We ran G₀W₀@r2SCAN on CdNa₂Cl₄ (Pbam, No. 55) and found that its least direct gap by G0W0 from r2SCAN is 6.57 eV and its excess of the least direct gap over the band gap by G0W0 from r2SCAN is 0.05 eV. When thortveitite-type indium germanate (C2/m, No. 12) is calculated with G₀W₀@r2SCAN, the least direct gap by G0W0 from r2SCAN is 4.49 eV and the excess of the least direct gap over the band gap by G0W0 from r2SCAN is 0.00 eV. As measured, it has a band gap of 4.43 eV. When NaKSe₃ (Cmc2₁, No. 36) (start: r²SCAN) is calculated with G₀W₀@r2SCAN, the least direct gap by G0W0 from r2SCAN is 2.07 eV and the excess of the least direct gap over the band gap by G0W0 from r2SCAN is 0.08 eV. When Tl8S3I2 (C2/m) is calculated with G₀W₀@r2SCAN, the least direct gap by G0W0 from r2SCAN is 1.83 eV and the excess of the least direct gap over the band gap by G0W0 from r2SCAN is 0.09 eV. When Cd2Ge2As3P (C2) is calculated with G₀W₀@r2SCAN, the least direct gap by G0W0 from r2SCAN is 0.67 eV and the excess of the least direct gap over the band gap by G0W0 from r2SCAN is 0.00 eV. When ZnCa₄O₅ (C2/m, No. 12) is calculated with G₀W₀@r2SCAN, the least direct gap by G0W0 from r2SCAN is 5.66 eV and the excess of the least direct gap over the band gap by G0W0 from r2SCAN is 0.11 eV. We ran G₀W₀@r2SCAN on Ag₄TeSe₂ (P1, No. 1) and found that its least direct gap by G0W0 from r2SCAN is 1.02 eV and its excess of the least direct gap over the band gap by G0W0 from r2SCAN is 0.14 eV. We ran G₀W₀@r2SCAN on brownmillerite In₂Sr₂O₅ (Ima2, No. 46) and found that its least direct gap by G0W0 from r2SCAN is 2.84 eV and its excess of the least direct gap over the band gap by G0W0 from r2SCAN is 0.00 eV.